Simulation summary

harmonic transition-state theory on rev-vdW-DF2 predicts that the reaction SiH2I* → SiH2* + I* on Si-terminated tetragonal WSi2(112) (remark: this method missed its lab check on barriers; no saddle, as the path falls straight to the products) has a log10 of the forward rate constant in s⁻¹ at 200 °C of 10.8, a log10 of the forward rate constant in s⁻¹ at 300 °C of 11.0, a log10 of the forward rate constant in s⁻¹ at 400 °C of 11.1 and a lg(k$_{rev}$/s⁻¹) at 300 °C, site-normalised, unit coverages of 6.3. harmonic transition-state theory on optB88-vdW//rev-vdW-DF2 gives NH$_{3}$* dissociation to NH$_{2}$* + H* on NH/Mo(110) with 7.1 NH species/nm² (1.12 nm² surface supercell) (remark: the same calculation in rev-vdW-DF2 missed its lab check on clean surfaces' barriers; the layer rearranges into a lower form than its reference; the layer has a lower arrangement that the search missed; counts from the reactant's rearranged layer; the search may have missed a lower arrangement of the layer) a log10 of the forward rate constant in s⁻¹ at 200 °C of 7.0, a log10 of the forward rate constant in s⁻¹ at 300 °C of 7.9 and a log10 of the forward rate constant in s⁻¹ at 400 °C of 8.6. harmonic transition-state theory on r2SCAN+rVV10//rev-vdW-DF2 predicts that CH$_{2}$C(C)CH$_{2}$* → CH$_{2}$C(C)CH* + H* on Ru(10$\bar{1}$5) (remark: the same calculation in rev-vdW-DF2 missed its lab check on barriers) has a log10 of the forward rate constant in s⁻¹ at 200 °C of 1.4, a log10 of the forward rate constant in s⁻¹ at 300 °C of 3.5, a log10 of the forward rate constant in s⁻¹ at 400 °C of 5.0 and a lg(k$_{rev}$/s⁻¹) at 300 °C, site-normalised, unit coverages of 7.0. harmonic transition-state theory on rev-vdW-DF2 predicts that MoOCl$_{4}$* → MoCl$_{4}$* + O* on the Si-terminated tetragonal MoSi$_{2}$(112) surface (remark: this method missed its lab check on barriers; the surface itself rearranges; an earlier saddle may be higher; it probably has a faster way to split; only an estimate, as no saddle converged; further bonds break past the saddle) has a log10 of the forward rate constant in s⁻¹ at 200 °C of 9.7, a log10 of the forward rate constant in s⁻¹ at 300 °C of 10.2, a log10 of the forward rate constant in s⁻¹ at 400 °C of 10.5, a lg(k$_{rev}$/s⁻¹) at 300 °C, site-normalised, unit coverages of 7.1 and a log10 of the reactive sticking coefficient at 300 °C of 0.0. harmonic transition-state theory on RPBE//rev-vdW-DF2 gives the reaction Ni(Cp)* → Ni* + (Cp)* on Ni(111) a log10 of the forward rate constant in s⁻¹ at 200 °C of 0.3, a log10 of the forward rate constant in s⁻¹ at 300 °C of 2.3, a log10 of the forward rate constant in s⁻¹ at 400 °C of 3.7 and a lg(k$_{rev}$/s⁻¹) at 300 °C, site-normalised, unit coverages of 9.3. harmonic transition-state theory on RPBE//rev-vdW-DF2 predicts that the loss of one H atom from adsorbed C$_{2}$H$_{2}$ to the Co/Si-terminated CoSi(100) surface, leaving CHC* and H* has a log10 of the forward rate constant in s⁻¹ at 200 °C of 4.2, a log10 of the forward rate constant in s⁻¹ at 300 °C of 5.8, a log10 of the forward rate constant in s⁻¹ at 400 °C of 7.0, a lg(k$_{rev}$/s⁻¹) at 300 °C, site-normalised, unit coverages of 8.0 and a log10 of the reactive sticking coefficient at 300 °C of -0.4. harmonic transition-state theory on RPBE//rev-vdW-DF2 predicts that the reaction Rh(EtCp)(chd)* + O* → Rh(cyclo[CH2CHCHCHCHCH])(EtCp)* + OH* on Rh(111) (chd: 1,3-cyclohexadiene) has a lg(k$_{f}$/s⁻¹) at 200 °C, site-normalised, unit coverages of -1.3, a lg(k$_{f}$/s⁻¹) at 300 °C, site-normalised, unit coverages of 1.2, a lg(k$_{f}$/s⁻¹) at 400 °C, site-normalised, unit coverages of 2.9 and a lg(k$_{rev}$/s⁻¹) at 300 °C, site-normalised, unit coverages of -4.3. harmonic transition-state theory on r2SCAN+rVV10//rev-vdW-DF2 predicts that the reaction Ir(Cp)* + H* → Ir* + CpH* on Ir(111) (remark: the same calculation in rev-vdW-DF2 missed its lab check on barriers; the saddle is only one stage's, and another may be higher; DFT didn't follow the whole path) has a lg(k$_{f}$/s⁻¹) at 200 °C, site-normalised, unit coverages of -17.2, a lg(k$_{f}$/s⁻¹) at 300 °C, site-normalised, unit coverages of -12.1, a lg(k$_{f}$/s⁻¹) at 400 °C, site-normalised, unit coverages of -8.6 and a lg(k$_{rev}$/s⁻¹) at 300 °C, site-normalised, unit coverages of -0.2. harmonic transition-state theory on r2SCAN+rVV10//rev-vdW-DF2 predicts that the surface step CH$_{2}$C(O)CH$_{2}$O* + O* → CH$_{2}$C(O)CHO* + OH* on the (111) face of copper (remark: the same calculation in rev-vdW-DF2 missed its lab check on barriers) has a lg(k$_{f}$/s⁻¹) at 200 °C, site-normalised, unit coverages of 0.5, a lg(k$_{f}$/s⁻¹) at 300 °C, site-normalised, unit coverages of 2.7, a lg(k$_{f}$/s⁻¹) at 400 °C, site-normalised, unit coverages of 4.3 and a lg(k$_{rev}$/s⁻¹) at 300 °C, site-normalised, unit coverages of 1.2. harmonic transition-state theory on r2SCAN+rVV10//rev-vdW-DF2 predicts that the loss of one Cl atom from adsorbed Al(CH$_{3}$)$_{3}$Cl to the Al/Ir-terminated IrAl(110) surface, leaving Al(CH$_{3}$)$_{3}$* and Cl* (remark: the same calculation in rev-vdW-DF2 missed its lab check on barriers; further bonds break past the saddle) has a log10 of the forward rate constant in s⁻¹ at 200 °C of 11.5, a log10 of the forward rate constant in s⁻¹ at 300 °C of 11.8 and a log10 of the forward rate constant in s⁻¹ at 400 °C of 11.9. harmonic transition-state theory on rev-vdW-DF2 predicts that the reaction Al(N(CH3)2)3* + Ti(N(CH3)2)2Cl2* → Al(N(CH3)2)3Cl* + Ti(N(CH3)2)2Cl* on Al-terminated γ-TiAl(110) (remark: this method missed its lab check on barriers) has a lg(k$_{f}$/s⁻¹) at 200 °C, site-normalised, unit coverages of -3.7, a lg(k$_{f}$/s⁻¹) at 300 °C, site-normalised, unit coverages of -0.7, a lg(k$_{f}$/s⁻¹) at 400 °C, site-normalised, unit coverages of 1.4 and a lg(k$_{rev}$/s⁻¹) at 300 °C, site-normalised, unit coverages of 0.1. harmonic transition-state theory on rev-vdW-DF2 predicts that Mo(CO)$_{2}$* dissociation to Mo(CO)* + CO* on β-Mo$_{2}$N(001) (Mo/N termination) (remark: this method missed its lab check on barriers; the surface itself rearranges; the saddle has no imaginary mode on a rigid slab) has a log10 of the forward rate constant in s⁻¹ at 200 °C of 1.6, a log10 of the forward rate constant in s⁻¹ at 300 °C of 3.6 and a log10 of the forward rate constant in s⁻¹ at 400 °C of 5.0.